pyrite TiO2 by DFT-PBEsol => highest zone-centre vibration of the computed cell 669.9 cm⁻¹
Hg4SSeTe2 (space group P-42m) by DFT (r2SCAN) => highest zone-centre vibration of the computed cell 219.6 cm⁻¹
Ba2CaSnSe2S2 (space group P2/m) by DFT-PBEsol => highest zone-centre vibration of the computed cell 207.8 cm⁻¹
La2Se3 (space group Pnma) by hybrid DFT (HSE06) => highest zone-centre vibration of the computed cell 204.9 cm⁻¹
La5YSc2O12 (space group P1) by hybrid DFT (HSE06) => highest zone-centre vibration of the computed cell 585.0 cm⁻¹, energy of mixing from Y3ScO6 and La3ScO6 in the R-3 structure 7.662 meV/atom
Be3CdS4 (space group P-43m) by DFT (r2SCAN) => highest zone-centre vibration of the computed cell 559.9 cm⁻¹, energy of mixing from CdS and BeS in the F-43m structure 109.3 meV/atom
BeZn3Se4 (space group P-43m) by DFT-PBEsol => highest zone-centre vibration of the computed cell 463.9 cm⁻¹, energy of mixing from ZnSe and BeSe in the F-43m structure 14.82 meV/atom
Mg2TeS (space group Cm) by HSE06+D3(BJ) => highest zone-centre vibration of the computed cell 363.4 cm⁻¹